{"formula": "FeAuF6", "sg": "R-3", "case": "+1.6% biaxial strain in the (10-10) plane, other dimensions held", "xc": "DFT-r2SCAN", "lowest optical phonon frequency at Γ (imaginary shown as negative) [cm⁻¹]": 102.0}
{"formula": "ZrRhPdAg", "sg": "Pmmm", "xc": "DFT-HSE06", "lowest optical phonon frequency at Γ (imaginary shown as negative) [cm⁻¹]": 116.2}
{"formula": "MoAu8", "sg": "I4/mmm", "xc": "EAM (force field)", "lowest optical phonon frequency at Γ (imaginary shown as negative) [cm⁻¹]": 62.22}
{"formula": "tetradymite-type Bi2Te2Se", "sg": "R-3m", "case": "-3% uniaxial strain along [1-100]", "xc": "r²SCAN+D3(BJ)", "lowest optical phonon frequency at Γ (imaginary shown as negative) [cm⁻¹]": 36.85}
{"formula": "Pb4Se2STe", "sg": "Cm", "xc": "GFN1-xTB (tight binding)", "lowest optical phonon frequency at Γ (imaginary shown as negative) [cm⁻¹]": 25.51}
{"formula": "CaAgMgSi2", "sg": "I-4m2", "xc": "DFT-PBEsol", "lowest optical phonon frequency at Γ (imaginary shown as negative) [cm⁻¹]": 118.2}
{"formula": "AgZnScSe3", "sg": "Cm", "xc": "DFT-PBEsol", "lowest optical phonon frequency at Γ (imaginary shown as negative) [cm⁻¹]": 30.23}
{"formula": "Tl2CdZnF6", "sg": "P4/mmm", "case": "at 8 GPa", "xc": "DFT-r2SCAN", "lowest optical phonon frequency at Γ (imaginary shown as negative) [cm⁻¹]": -45.27, "orientationally averaged electronic relative permittivity ε_r,∞": 3.282, "n_∞ (orientational average)": 1.812, "signed birefringence (n_ε − n_ω)": 0.004}
{"formula": "Ta5Pt", "sg": "C2/m", "case": "+0.75% biaxial strain in the (100) plane", "xc": "SevenNet-0 (machine-learned potential)", "lowest optical phonon frequency at Γ (imaginary shown as negative) [cm⁻¹]": 48.24}
{"formula": "MoNi3", "sg": "Pmmm", "case": "on the lattice of MoPt3", "xc": "DFT-HSE06", "lowest optical phonon frequency at Γ (imaginary shown as negative) [cm⁻¹]": -106.6}
{"formula": "Ti3Co2Ir3", "sg": "P-62m", "case": "-3.6% uniaxial strain along [0001]", "xc": "CHGNet 0.3.0 (machine-learned potential)", "lowest optical phonon frequency at Γ (imaginary shown as negative) [cm⁻¹]": 56.39}
{"formula": "β1-Cu3Al", "case": "+2% uniaxial strain along [001], other dimensions held", "xc": "DFT (LDA)", "lowest optical phonon frequency at Γ (imaginary shown as negative) [cm⁻¹]": 156.2}